Computed values

At the N12 level, monoclinic Cd₄Mg₂TeSSe₄ (space group C2/m, monoclinic) (-2.25% (001) biaxial strain) shows a cell volume per atom of 21.6 A^3/atom. According to r2SCAN meta-GGA, tetragonal MgGa₂Se₄ (magnesium gallium selenide) (space group I4̄2m, tetragonal) has a cell volume per atom of 25.3 A^3/atom.